Computed values

When Y2PtAuGa4 in Amm2 is calculated with DFT (r2SCAN), the Re εr at 633 nm wavelength is 1.7 and the ε″(633 nm) is 24.

When La2MnZnN in P4/mmm is calculated with DFT (r2SCAN) (remark: metallic, and in good metals electrons carry most of the heat), the B/G is 1.65, the speed of sound (longitudinal) is 4.75 km/s, the transverse speed of sound is 2.75 km/s, the mean sound velocity vm is 3.05 km/s, the ΘD is 328 K and the amorphous limit of the lattice thermal conductivity is 0.74 W/m·K.

We ran DFT (r2SCAN) on EuAl2As2O7 in R32 and found that its magnetic polarization J is 0.45 T.

When YPtGa6 in P4/mmm is calculated with DFT (r2SCAN), the hyperbolic bandwidth is 0.00 eV and the mean ε2 over 800–2500 nm (interband only, no Drude term) is 41.

When MnGa2Br6 in C2/c is calculated with r2SCAN+U+rVV10, the atomic volume is 29.9 A^3/atom.

When V5S4 in I4/m is calculated with DFT (r2SCAN), the imaginary part of the interband dielectric function at 3 eV is 14 and the imaginary part of the interband dielectric function at 5 eV is 5.6.

We ran DFT (r2SCAN) on La2PdSi3 in Fmmm and found that its elastic modulus c44 is 52.2 GPa, its elastic modulus c55 is 66.5 GPa and its elastic modulus c66 is 53.3 GPa.

We ran r2SCAN+U on SrSnVF6 in P-31c and found that its zz component of the Sr electric-field-gradient tensor in its principal axis system is 7.71 ×10²¹ V/m², its EFG asymmetry (Sr) is 0.00, its magnitude of CQ(Sr) is 56.8 MHz, its max. NQR freq. (Sr) is 9.47 MHz, its zz component of the Sn electric-field-gradient tensor in its principal axis system is 3.00 ×10²¹ V/m² and its EFG asymmetry (Sn) is 0.00.

We ran r2SCAN+rVV10 on BaCaF in P4/nmm and found that its mean Ba Bader volume is 53.1 Å^3, its mean Ca Bader volume is 32.7 Å^3 and its mean F Bader volume is 15.5 Å^3.

When TlSrPuBr6 in P-31c is calculated with r2SCAN+U, the zz component of the Tl electric-field-gradient tensor in its principal axis system is 1.16 ×10²¹ V/m², the EFG asymmetry (Tl) is 0.53, the zz component of the Sr electric-field-gradient tensor in its principal axis system is 1.55 ×10²¹ V/m², the EFG asymmetry (Sr) is 0.10, the magnitude of CQ(Sr) is 11.4 MHz and the max. NQR freq. (Sr) is 1.90 MHz.

We ran DFT (r2SCAN) on Mg2Ag6Ga in P42/mnm and found that its average net Bader charge per Mg atom is 1.58 e, its average net Bader charge per Ag atom is -0.53 e and its average net Bader charge per Ga atom is 0.02 e.

We ran DFT (r2SCAN) on Y4BS3 in Cmmm and found that its zz component of the B electric-field-gradient tensor in its principal axis system is 0.09 ×10²¹ V/m², its EFG asymmetry (B) is 0.41, its magnitude of CQ(B) is 0.088 MHz and its max. NQR freq. (B) is 0.045 MHz.

When Cs3Rb2PuO6 in C2/m is calculated with r2SCAN+U, the energy above hull (E_hull) is 0.0 meV atom⁻¹ and the crystallographic density Dx is 5.73 g/cm³.

When colemanite (CaB3O4(OH)3·H2O) is calculated with hybrid DFT (HSE06), the calculated direct gap Eg^dir is 7.67 eV and the calculated SOC-corrected band gap is 7.61 eV.

We ran DFT (r2SCAN) on Ba2Zn4GaSn3 in P-4m2 and found that its Re εr at 633 nm wavelength is 6.5 and its ε″(633 nm) is 21.

When MnCl4 in P2/c is calculated with r2SCAN+U+rVV10, the average net Bader charge per Mn atom is 1.63 e and the average net Bader charge per Cl atom is -0.41 e.

We ran DFT (r2SCAN) on Ca4AsP2 in I-42d and found that its imaginary part of the interband dielectric function at 3 eV is 8.4 and its imaginary part of the interband dielectric function at 5 eV is 8.6.

We ran DFT (r2SCAN) on Zr4C2As in Cmcm (remark: metallic, and in good metals electrons carry most of the heat) and found that its B/G is 1.63, its speed of sound (longitudinal) is 6.77 km/s, its transverse speed of sound is 3.93 km/s, its mean sound velocity vm is 4.36 km/s, its ΘD is 512 K and its amorphous limit of the lattice thermal conductivity is 1.3 W/m·K.

We ran DFT (r2SCAN) on AlGe in Imm2 and found that its absorption cross section per unit volume of a small sphere in water from 400 to 700 nm is 9.4 μm²/μm³ and its absorption cross section per unit volume of a small sphere in water from 700 to 1350 nm is 1.5 μm²/μm³.

When RhUS3 in Pnma is calculated with DFT (r2SCAN), the mean Rh Bader volume is 14.7 Å^3, the mean U Bader volume is 18.3 Å^3 and the mean S Bader volume is 20.1 Å^3.

We ran DFT (r2SCAN) on Ba3WO6 in C2/m and found that its electron effective mass along b is 0.56 m0, its me* at 18° from c is 0.74 m0 and its me* at 18° from the (100) plane normal is 1.7 m0.

We ran DFT (r2SCAN) on Ca2NpHfN4 in P2/m and found that its total DOS at the Fermi energy calculated with SOC is 0.10 per eV per atom.

We ran DFT (r2SCAN) on SnIrS in P2_1/c and found that its me* (DOS) is 2.5 m0, its effective density of states in the conduction band at 300 K is 9.8e+19 per cm³, its energy separation between the two lowest conduction bands is 0.00 eV, its hole effective mass mp* is 0.40 m0, its valence-band density-of-states effective mass is 0.48 m0 and its NV (300 K) is 8.3e+18 per cm³.

When Zr2Cr3Mn in C2/m is calculated with DFT (r2SCAN), the Cr–Cr nearest-neighbor distance is 2.57 Å, the first-neighbor distance r(Cr–Mn) is 2.57 Å and the first-neighbor distance r(Zr–Cr) is 2.93 Å.

When Pu2Ti2O5S2 in I4/mmm is calculated with DFT (r2SCAN), the atomic volume is 15.3 A^3/atom.

We ran r2SCAN+rVV10 on AlAsBr6 in C2/m and found that its calculated direct gap Eg^dir is 2.78 eV.

When TaCo3Zn2 in Cmmm is calculated with DFT (r2SCAN), the compression modulus is 168 GPa.

We ran DFT (r2SCAN) on K2B12F12·4H2O in P-1 and found that its mean K Bader volume is 20.4 Å^3, its mean H Bader volume is 2.3 Å^3, its mean B Bader volume is 5.7 Å^3, its mean O Bader volume is 19.7 Å^3 and its mean F Bader volume is 16.6 Å^3.

We ran DFT (r2SCAN) on NdNi9In2 in P4/mbm and found that its ΔEf is -0.20 eV per atom.

We ran r2SCAN+U on BaCoPuO5 in C2/c and found that its zz component of the Ba electric-field-gradient tensor in its principal axis system is 21.2 ×10²¹ V/m², its EFG asymmetry (Ba) is 0.20, its magnitude of CQ(Ba) is 121 MHz, its max. NQR freq. (Ba) is 60.8 MHz, its zz component of the Co electric-field-gradient tensor in its principal axis system is 1.83 ×10²¹ V/m² and its EFG asymmetry (Co) is 0.69.

We ran r2SCAN+rVV10 on Na2TeBr6 in R-3 and found that its zz component of the Br electric-field-gradient tensor in its principal axis system is 37.0 ×10²¹ V/m², its EFG asymmetry (Br) is 0.04, its magnitude of CQ(Br) is 276 MHz and its max. NQR freq. (Br) is 138 MHz.

We ran r2SCAN+rVV10 on CsUS3 in P6_3/mmc and found that its atomic volume is 31.9 A^3/atom.